a-InGaZnO4 (cooling rate 3 K/ps), O atom (bonded to 1 Ga and 2 Zn; 2.58 Å from the defect) at interstitial H (charge -1; as H on metal; nearest metals Zn at 1.7 Å, Zn at 1.9 Å, In at 2.2 Å, Ga at 2.7 Å and Ga at 3.1 Å) by r2SCAN (remark: such values missed their lab check; a learned potential made the glass; usually not the lowest form at this charge; includes a lasting rearrangement of the glass) → quadrupole coupling C_Q of ¹⁷O 5.22 MHz, field-gradient asymmetry η 0.64